According to transition-state theory on HSE06-D3(BJ)//r2SCAN+rVV10, the reaction O-ZnEt* + O3 → O-Zn(OOOEt)* (oxidant's insertion; following O-H* + ZnEt2 → O-ZnEt* + C2H6; the grafted Zn is bonded to one O and one OH of the surface) on wurtzite ZnO(0001) with a bridging hydroxyl coverage of 5.6 OH/nm² (1.08 nm² cell) (remark: not checked against measurements; an electron probably moves on adsorption; its electronic state is in doubt; one determinant describes ozone poorly; the polar slab has an unscreened field; the surface has already gained unpaired spins) has a base-10 logarithm of the rate constant (s⁻¹) at 100 °C, with the adsorbed state as the initial state of 11.8. According to GGA-PBEsol, a Li<sub>Co</sub> center in fluorite-type CoSi<sub>2</sub> in Fm-3m (remark: not checked against measurements) has a principal value of the isotropic elastic dipole tensor, P (positive = expansive) of 4.1 eV.